With r²SCAN, we obtain for intermetallic Co<sub>2</sub>NiIr [I-4m2] an ε′(633 nm) of -7.0 and an ε″(633 nm) of 29.